Simulation summary

Q: What does LDA give for Co substituting for Ru (site 3 of 5) in MoRu4 [P-6m2] (12.5% Co) (remark: doubtful)?
A: The net spin magnetic moment per cell is 0.964 μB.

Q: What does r2SCAN+D3(BJ) give for Cl substituting for O in SnO [Pmn21] (1 in 16) (remark: doubtful)?
A: The net spin magnetic moment per cell is 0.999 μB.

Q: What does LDA give for a P-on-Te substitution (P(Te)) (site 3 of 3) in a sheet of ordered Sb2Se1.5Te1.5 (on 1 of 6 sublattice sites) (remark: doubtful)?
A: The net spin magnetic moment per cell is 0.190 μB and the maximum spin magnetic moment on a single atom is 0.028 μB.

Q: What does LDA give for an In-on-Zn substitution (In(Zn)) in ZnGaAlO4 [#74] (on 1 of 4 sublattice sites) (remark: doubtful)?
A: The net spin magnetic moment per cell is 0.003 μB and the maximum spin magnetic moment on a single atom is 0.000 μB.

Task: estimate the GGA-PBE result for a neutral missing Se atom (v(Se)) in spinel ZnCr2Se4 (28-atom supercell) (remark: doubtful: the moment doesn't fit the electron count, so bands are partly filled on this k-mesh).
Answer: net spin magnetic moment per cell 25.79 μB and maximum spin magnetic moment on a single atom 3.285 μB

Task: estimate the PBE+D3(BJ) result for a neutral missing Sb atom (v(Sb)) in aluminum antimonide [#216] (32-atom supercell) (remark: doubtful).
Answer: net spin magnetic moment per cell 0.333 μB and maximum spin magnetic moment on a single atom 0.051 μB

Q: What does r2SCAN+rVV10 give for a Cr-on-Mn substitution (Cr(Mn)) (site 3 of 3) in Cd2Mn3Te5 [#8] (on 1 of 9 sublattice sites) (remark: not the ground state)?
A: The net spin magnetic moment per cell is 44 μB and the maximum spin magnetic moment on a single atom is 4.440 μB.

Q: What does PBE+D3(BJ) give for a neutral N interstitial (N(i)) in GeSi2N4 [#9] (28-atom supercell)?
A: The net spin magnetic moment per cell is 1 μB and the maximum spin magnetic moment on a single atom is 0.457 μB.

Task: estimate the mBJ result for a neutral As interstitial (As(i)) in Al3NPAs [#44] (30-atom supercell).
Answer: net spin magnetic moment per cell 1 μB and maximum spin magnetic moment on a single atom 0.306 μB

Task: estimate the r2SCAN+D3(BJ) result for a neutral missing Cs atom (v(Cs)) (13-fold site) in Cs4Au6S5 [#157] (30-atom supercell).
Answer: net spin magnetic moment per cell 1 μB and maximum spin magnetic moment on a single atom 0.133 μB

Q: What does GGA-PBE give for a C-on-N substitution (C(N)) (site 1 of 2) in β-tin nitride [#176] (doped with 12.5% carbon) (remark: doubtful)?
A: The net spin magnetic moment per cell is 0.143 μB and the maximum spin magnetic moment on a single atom is 0.102 μB.

Q: What does r²SCAN give for Ti substituting for In in LiInO2 [I41/amd] (12.5% Ti) (remark: doubtful)?
A: The net spin magnetic moment per cell is 0.393 μB and the maximum spin magnetic moment on a single atom is 0.368 μB.